Calculations on P4/nmm BiOCl(001) on Fd-3m Ge(100), fit 3 with r2SCAN+rVV10 yield a work of separation of 0.437 J/m², a shortest distance across of 2.53 Å and an interface dipole of 0.378 eV. Calculations on the tetragonal TaMoN(001)/fcc Cu(100) interface, coincidence cell 3 with r2SCAN+rVV10 yield a work of separation of 2.21 J/m², a shortest distance across of 2.19 Å and a contact potential of -1.71 eV. With r2SCAN+rVV10, we obtain for the orthorhombic LaOS(201)/cubic InP(100) interface a work of separation of 0.870 J/m², a shortest distance across of 2.12 Å and an interface dipole of -0.837 eV. With r2SCAN+rVV10, we obtain for the cubic LaNi2(100)/hexagonal CdSe(11-20) interface (remark: this method failed a lab check: work of separation) a work of separation of 2.06 J/m². With r2SCAN+rVV10, we obtain for the β-KBiS2(10-11)/trigonal CaZn2P2(10-11) interface a work of separation of 0.586 J/m², a shortest distance across of 2.81 Å and an interface dipole of -0.502 eV. Calculations on the cubic NbN(100)/cubic BaS(100) interface with r2SCAN+rVV10 (remark: this method failed a lab check: work of separation) yield a work of separation of 0.853 J/m². Calculations on the orthorhombic CaTiO3(010)/monoclinic HfS3(001) interface with r2SCAN+rVV10 yield a work of separation of 0.418 J/m², a shortest distance across of 2.88 Å and an interface dipole of 0.590 eV. Calculations on the cubic Hg3S2Cl2(100)/chalcopyrite-type CuPN2(101) interface with r2SCAN+rVV10 yield a work of separation of 1.18 J/m², a shortest distance across of 2.21 Å and an interface dipole of 0.594 eV. With r2SCAN+rVV10, we obtain for the α-Al(100)/hexagonal Ba4Ta2O9(10-12) interface, coincidence cell 2 (remark: this method failed a lab check: work of separation) a work of separation of 0.997 J/m². With r2SCAN+rVV10, we obtain for the cubic SrTiO3(100)/orthorhombic PtGeSe(100) interface, coincidence cell 2 a work of separation of 1.06 J/m², a shortest distance across of 1.84 Å and an interface dipole of -0.948 eV. Calculations on the half-Heusler VFeSb(110)/ferroelectric orthorhombic HfO2(110) interface with r2SCAN+rVV10 yield a work of separation of 1.64 J/m², a shortest distance across of 1.85 Å and an interface dipole of 1.34 eV. Calculations on the fcc Pd(100)/chalcopyrite CaGeN2(001) interface with r2SCAN+rVV10 (remark: this method failed a lab check: work of separation) yield a work of separation of 2.67 J/m². Calculations on the tetragonal ZrSiS(001)/cubic TiC(100) interface with r2SCAN+rVV10 yield a work of separation of 0.471 J/m², a shortest distance across of 3.05 Å and a contact potential of 0.195 eV. With r2SCAN+rVV10, we obtain for the monoclinic ZrS3(001)/half-Heusler LiAlSi(110) interface a work of separation of 0.813 J/m², a shortest distance across of 2.16 Å and an interface dipole of 1.18 eV. Calculations on R-3m B6P(0001) on P63/mmc WSe2(0001) with r2SCAN+rVV10 yield a work of separation of 0.558 J/m², a shortest distance across of 2.27 Å and an interface dipole of 0.308 eV. With r2SCAN+rVV10, we obtain for the cubic Ca(100)/tetragonal Y2BiO2(001) interface, coincidence cell 2 a work of separation of 2.54 J/m², a shortest distance across of 3.21 Å and a contact potential of -2.42 eV.